Hf3CoNi2Al3 [P-62m] was studied in r2SCAN meta-GGA, where its formation enthalpy equals -0.60 eV per atom.

Y$_{7}$Co$_{2}$Se$_{2}$ [Imm2, #44] was studied in r2SCAN meta-GGA, where its average Co spin magnetic moment within the atomic sphere equals 1.34 Bohr magnetons.

Within r2SCAN meta-GGA, Lu(BH4)3 [Fm-3c] is found to have a mean Bader charge on lutetium atoms of 2.11 e, a mean Bader charge on boron atoms of 1.81 e and a mean Bader charge on hydrogen atoms of -0.63 e.

Within r2SCAN+U, CaMoO$_{3}$ [P2$_{1}$/c, #14] is found to have a spacing between the uppermost valence band and the next one of like spin of 0.02 eV.

TlMnCrO$_{6}$ [C2, #5] was studied in r2SCAN+U, where its nearest-neighbour Cr–O distance equals 1.83 Å, its nearest-neighbour Mn–O distance equals 1.87 Å and its nearest-neighbour Tl–O distance equals 2.22 Å.

The 193Ir Mössbauer spectrum of TiMnNi2Ir2Al2 [P-4m2] was studied in r2SCAN meta-GGA, where its Ir Mössbauer isomer shift with respect to iridium metal equals 1.11 mm/s.

K$_{2}$PdC$_{2}$ [P$\bar{3}$m1, #164] was studied in r2SCAN meta-GGA, where its first-neighbor distance r(C–C) equals 1.26 Å, its nearest-neighbour Pd–C distance equals 2.00 Å and its nearest-neighbour K–C distance equals 3.00 Å.

Within r2SCAN meta-GGA, CaZn$_{10}$In [Pmmm, #47] is found to have an ε″ (interband, 0.5 eV) of 105, an ε″ (interband, 0.75 eV) of 91, an ε″ (interband, 1 eV) of 61, an ε″ (interband, 1.25 eV) of 45, an ε″ (interband, 1.5 eV) of 36 and an ε″ (interband, 2 eV) of 23.

Within r2SCAN meta-GGA, Sc$_{2}$IrGe$_{3}$ [Cm, #8] is found to have an ε″ (interband, 0.5 eV) of 61, an ε″ (interband, 0.75 eV) of 47, an ε″ (interband, 1 eV) of 41, an ε″ (interband, 1.25 eV) of 37, an ε″ (interband, 1.5 eV) of 26 and an ε″ (interband, 2 eV) of 24.

Cd3SnBr8 [R-3m] was studied in r2SCAN+rVV10, where its mean Bader atomic volume of cadmium equals 17.2 Å^3, its mean Bader atomic volume of tin equals 22.6 Å^3 and its mean Bader atomic volume of bromine equals 35.6 Å^3.

Within HSE06 hybrid DFT, hexagonal zinc selenide is found to have a computed minimum vertical gap between the valence and conduction bands of 2.46 eV, a computed energy gap including spin-orbit interaction of 2.32 eV and a computed lowest direct energy gap with spin–orbit effects of 2.32 eV. Experiment gives ZnSe (P63mc) a band gap of 2.8 eV (wurtzite, 0 K, direct) and a band gap of 2.8 eV (wurtzite, 300 K, direct).

Within r2SCAN meta-GGA, WMnCo$_{2}$ [P4/mmm, #123] is found to have a mean Bader atomic volume of tungsten of 15.4 Å^3, a mean Bader atomic volume of manganese of 10.9 Å^3 and a mean Bader atomic volume of cobalt of 12.4 Å^3.

CsCu$_{2}$Br$_{3}$ [Cmcm, #63] was studied in r2SCAN+rVV10, where its mean Bader charge on cesium atoms equals 0.85 e, its mean Bader charge on copper atoms equals 0.49 e and its mean Bader charge on bromine atoms equals -0.61 e.

Within HSE06 hybrid DFT, ZnFe$_{2}$Cl$_{8}$ [C2/m, #12] is found to have a computed minimum vertical gap between the valence and conduction bands of 3.51 eV.

Within r2SCAN+U, V$_{2}$O$_{3}$F [C2, #5] is found to have a 3d-projected electron count per V site in the occupied bands of 3.0, an occupied V 3d band centre relative to the VBM of -3.04 eV, a 2p-projected electron count per O site in the occupied bands of 4.9, an occupied O 2p band centre relative to the VBM of -4.23 eV, a 2p-projected electron count per F site in the occupied bands of 5.6 and an occupied F 2p band centre relative to the VBM of -6.04 eV.

Hf$_{2}$(AsO$_{4}$)$_{2}$(SO$_{4}$) [Cc, #9] was studied in HSE06 hybrid DFT, where its computed energy band gap equals 6.87 eV.